Calculated properties

At the r²SCAN level, Ca$_{2}$InGe$_{2}$ (P4/mbm) shows an Im ε$_{inter}$ at ħω = 0.5 eV of 24, an Im ε$_{inter}$ at ħω = 0.75 eV of 30, an Im ε$_{inter}$ at ħω = 1 eV of 24, an Im ε$_{inter}$ at ħω = 1.25 eV of 29, an Im ε$_{inter}$ at ħω = 1.5 eV of 20 and an Im ε$_{inter}$ at ħω = 2 eV of 18.

At the r²SCAN level, Zn$_{2}$GaSn (I$\bar{4}$2d) shows an Im ε$_{inter}$ at ħω = 0.5 eV of 34, an Im ε$_{inter}$ at ħω = 0.75 eV of 43, an Im ε$_{inter}$ at ħω = 1 eV of 39, an Im ε$_{inter}$ at ħω = 1.25 eV of 22, an Im ε$_{inter}$ at ħω = 1.5 eV of 17 and an Im ε$_{inter}$ at ħω = 2 eV of 52.

At the r²SCAN level, SrIn$_{3}$Al (I4mm) shows an Im ε$_{inter}$ at ħω = 0.5 eV of 50, an Im ε$_{inter}$ at ħω = 0.75 eV of 20, an Im ε$_{inter}$ at ħω = 1 eV of 16, an Im ε$_{inter}$ at ħω = 1.25 eV of 24, an Im ε$_{inter}$ at ħω = 1.5 eV of 32 and an Im ε$_{inter}$ at ħω = 2 eV of 28.

At the r²SCAN level, LaNi$_{12}$B$_{6}$ (Cmc2$_{1}$) shows an Im ε$_{inter}$ at ħω = 3 eV of 10 and an Im ε$_{inter}$ at ħω = 5 eV of 8.5.

According to r²SCAN, Mg$_{5}$PdZn$_{2}$ (I4/mcm) has an Im ε$_{inter}$ at ħω = 0.5 eV of 155, an Im ε$_{inter}$ at ħω = 0.75 eV of 87, an Im ε$_{inter}$ at ħω = 1 eV of 59, an Im ε$_{inter}$ at ħω = 1.25 eV of 60, an Im ε$_{inter}$ at ħω = 1.5 eV of 31 and an Im ε$_{inter}$ at ħω = 2 eV of 12.

At the r²SCAN level, NbRh2Pt6 (P42/mnm) shows an Im ε$_{inter}$ at ħω = 0.5 eV of 117, an Im ε$_{inter}$ at ħω = 0.75 eV of 75, an Im ε$_{inter}$ at ħω = 1 eV of 58, an Im ε$_{inter}$ at ħω = 1.25 eV of 44, an Im ε$_{inter}$ at ħω = 1.5 eV of 42 and an Im ε$_{inter}$ at ħω = 2 eV of 32.

According to r²SCAN+rVV10, Eu$_{4}$Bi$_{2}$O (I4/mmm) has an Im ε$_{inter}$ at ħω = 3 eV of 10 and an Im ε$_{inter}$ at ħω = 5 eV of 8.1.

At the r²SCAN level, Zr$_{4}$IrSi (P4/mcc) shows an Im ε$_{inter}$ at ħω = 3 eV of 16 and an Im ε$_{inter}$ at ħω = 5 eV of 10.